Computed values

[r2SCAN + transition-state theory] hydrogen interstitial in low-density a-InGaZnO4 with a density of 5.53 g cm⁻³, 168-atom model no. 5 (remark: a learned potential made the glass; the activation energy is too high, to judge by measurements): log10 of the defect's diffusivity in cm²/s (at 100 °C, Fermi level at the conduction band minimum, with trapping at charge -1) = -20.4
[DD-PBE0 + transition-state theory with r2SCAN prefactors] interstitial hydrogen in amorphous indium tungsten oxide (In:W = 5:1), 165-atom model no. 4 (remark: a learned potential made the glass; the activation energy is too high, to judge by measurements on In-Ga-Zn oxides): log10 of the defect's diffusivity in cm²/s (at 100 °C, Fermi level at the conduction band minimum, with trapping at charge -1) = -22.4, log10 of the defect's diffusivity in cm²/s (at 200 °C, Fermi level at the conduction band minimum, with trapping at charge -1) = -17.8, log10 of the defect's diffusivity in cm²/s (at 300 °C, Fermi level at the conduction band minimum, with trapping at charge -1) = -14.7, log10 of the defect's diffusivity in cm²/s (at 400 °C, Fermi level at the conduction band minimum, with trapping at charge -1) = -12.6
[DD-PBE0 + transition-state theory with r2SCAN prefactors] hydrogen interstitial (H_i) in a-In-Ga-Zn-O with In:Ga:Zn = 3:1:1, 168-atom model no. 6 (remark: a learned potential made the glass; the activation energy is too high, to judge by measurements): log10 of the defect's diffusivity in cm²/s (charge +1, at 100 °C) = -20.0, log10 of the defect's diffusivity in cm²/s (charge +1, at 200 °C) = -16.3, log10 of the defect's diffusivity in cm²/s (charge +1, at 300 °C) = -13.9, log10 of the defect's diffusivity in cm²/s (charge +1, at 400 °C) = -12.1
[HISS + transition-state theory with r2SCAN prefactors] hydrogen interstitial (H_i) in a-In-Ga-Zn-O with In:Ga:Zn = 1:1:4, 156-atom model no. 1 (remark: a learned potential made the glass; the activation energy is too high, to judge by measurements): log10 of the defect's diffusivity in cm²/s (charge +1, at 100 °C) = -17.3